Simulation summary

ZnSc2S4 [Imma, no. 74] by r²SCAN → volume 20.7 Å³/atom
CsFeI3 [C2/c, no. 15] by r²SCAN+U+rVV10 → net moment 0.00 μB/atom
Y2V3Ni [C2, no. 5] by r²SCAN → theoretical band gap 0.00 eV
V5GaSb2 [I4/mcm], (100) surface by r²SCAN → surface energy 1.38 J/m2
Lu2TaMnC3 [Cm] by r²SCAN → volume 14.1 Å³/atom
Y2NiIr [P21/m, no. 11], (10-1)-oriented surface, treated as non-magnetic by r²SCAN → surface energy 1.29 J/m2
K5Ba4Ru2Nb8O30 [P4/m, no. 83] by r²SCAN (remark: the magnetic order is undecided) → net moment 0.06 μB/atom
Sc3Pt3SiP2 [P-62m] by r²SCAN → theoretical band gap 0.00 eV
Ba2Mn2BeAs2Te2 [P-4m2, no. 115] by r²SCAN+rVV10 → volume 25.9 Å³/atom
Fe3TaSe5 [Pm, no. 6] by r²SCAN+rVV10 → largest atomic moment 3.03 μB, magnetisation 0.00 T, size of the spin polarisation at Fermi level 0.00 %, lead of parallel spins over the best other order -233 meV per magnetic atom
La2BeO4 [I-42d, no. 122] by r²SCAN → volume 15.5 Å³/atom
LaCu2O3 [Cmmm, no. 65] by r²SCAN linear response, Monte Carlo → Néel temperature by linear response 42 K